Crystal  Space group  Case  Method  Remark  Work function [eV]
(001)-oriented NbRuP surface  #62  7.1 Å thick layer  HSEsol  -  4.11
(110)-oriented Ti$_{4}$MoCo$_{3}$ surface  #123  6.4 Å thick layer  HSE06 hybrid DFT  -  4.38
AsSeCl  -  neutral Se-on-Cl antisite in a sheet, 36-atom cell  WC  doubtful  5.76
(110)-oriented HfZr$_{4}$N surface  #2  7.4 Å thick layer  HSE03  -  3.55